DFT results

r²SCAN on HSE06 geometries gives a vacancy of O next to a vacancy of Zn in InGaZnO4 (P2/m) (Ga and Zn ordered in rows, charge +1, spin 1/2, on the O site with 2 Ga and 2 Zn at a mean 1.99 Å, about C1 symmetry, nucleus: O with 1 Zn at 2.03 Å and 3 In at 2.13 to 2.17 Å, 2.73 Å from the atom with the most spin) a ¹⁷O quadrupole coupling constant of -1.00 MHz and a spin-up minus spin-down electron count in the atom's Voronoi cell of 0.070 electrons.
r²SCAN on HSE06 geometries gives Cu at the Si position in α-quartz SiO₂ (P3₂21) (charge +1, spin 2, about C2 symmetry, nucleus: O with 2 Si at 1.61 to 1.62 Å, 4.01 Å from the atom with the most spin, mean of 2 alike) (remark: a lower, rearranged state exists) a ¹⁷O quadrupole coupling constant of -4.87 MHz and a spin-up minus spin-down electron count in the atom's Voronoi cell of 0.043 electrons.
r²SCAN on HSE06 geometries gives a H interstitial next to an O interstitial in ordered Hf₀.₅Zr₀.₅O₂ (Pc) (polar orthorhombic phase, Hf and Zr in alternate (001) planes, charge 0, spin 1/2, about C1 symmetry, nucleus: O with 1 O at 2.05 Å, 2 Zr at 2.10 to 2.16 Å and 1 Hf at 2.20 Å, 2.05 Å from the atom with the most spin) (remark: this charge is never the stable one) a ¹⁷O quadrupole coupling constant of -5.31 MHz and a spin-up minus spin-down electron count in the atom's Voronoi cell of 0.405 electrons.
PBEsol on HSE06 geometries gives a N interstitial in sapphire (Al₂O₃) (charge 0, spin 1/2, about C1 symmetry, nucleus: O with 4 Al at 1.83 to 2.08 Å, 2.35 Å from the atom with the most spin) (remark: the sign means little, as η is near 1) a ¹⁷O quadrupole coupling constant of -2.01 MHz.
r²SCAN on HSE06 geometries gives In on Zn's site next to a vacancy of Zn in wurtzite ZnO (P63mc) (charge +1, spin 1, about Cs symmetry, nucleus: O with 4 Zn at 1.95 to 1.98 Å, 3.01 Å from the atom with the most spin, mean of 2 alike) a ¹⁷O quadrupole coupling constant of -0.69 MHz and a spin-up minus spin-down electron count in the atom's Voronoi cell of 0.049 electrons.
DD-PBE0 on HSE06 geometries gives interstitial Zr in monoclinic ZrO2 (P21/c) (charge -1, spin 1/2, about C1 symmetry, nucleus: O with 4 Zr at 2.14 to 2.26 Å, 2.15 Å from the atom with the most spin) (remark: the sign means little, as η is near 1) a ¹⁷O quadrupole coupling constant of -0.58 MHz.
DD-PBE0 on HSE06 geometries predicts that Mg at the Hf position in m-HfO₂ (charge -1, spin 1/2, about C1 symmetry, nucleus: O with 3 Hf at 2.04 to 2.18 Å, 2.71 Å from the atom with the most spin) (remark: this charge is never the stable one; the sign means little, as η is near 1) has a ¹⁷O quadrupole coupling constant of 1.31 MHz.
r²SCAN on HSE06 geometries gives Mg at the Ga position next to an O monovacancy in β-Ga₂O₃ (charge 0, spin 1/2, on the O site with 3 Ga at a mean 1.91 Å and the Ga site with 6 O at a mean 2.00 Å, about C1 symmetry, nucleus: O with 3 Ga at 1.84 to 1.95 Å, 1.85 Å from the atom with the most spin) (remark: this charge is never the stable one) a ¹⁷O quadrupole coupling constant of 6.55 MHz and a spin-up minus spin-down electron count in the atom's Voronoi cell of 0.065 electrons.
HSE06 gives a vacancy of Ti in anatase TiO2 (I41/amd) (charge -1, spin 1/2, about Cs symmetry, nucleus: O with 1 O at 1.31 Å and 1 Ti at 2.04 Å, part of the defect and with the most spin) (remark: this charge is never the stable one; the state is in doubt; the sign means little, as η is near 1) a ¹⁷O quadrupole coupling constant of 13.4 MHz and a quadrupolar asymmetry parameter η_Q of 0.99.
r²SCAN on HSE06 geometries predicts that C on O's site in MgO (Fm-3m) (charge 0, spin 1, about D3d symmetry, nucleus: O with 6 Mg at 2.10 Å, 5.95 Å from the atom with the most spin, mean of 6 alike) has a ¹⁷O quadrupole coupling constant of -0.02 MHz and a spin-up minus spin-down electron count in the atom's Voronoi cell of 0.002 electrons.